{"formula": "GeSn2", "sg": "P3m1, #156", "xc": "r2SCAN meta-GGA", "atomic volume [Å³/atom]": 31}
{"formula": "ZrW2Mo2C5", "sg": "P3m1, #156", "case": "with the lattice vectors of TaW2Mo2C5", "xc": "GGA-PBEsol", "DOS within ~0.2 eV of EF [states/eV per atom]": 0.363}
{"formula": "Pb4S3O", "sg": "Pm, #6", "xc": "rVV10", "average distance from O to its 4 nearest neighbors [Å]": 2.654, "average distance from S to its 4 nearest neighbors [Å]": 2.958}
{"formula": "zinc-blende ZnSe", "sg": "F-43m, #216", "xc": "WC", "computed bandgap energy [eV]": 1.1, "measured": "band gap 2.58 eV (298 K, direct)"}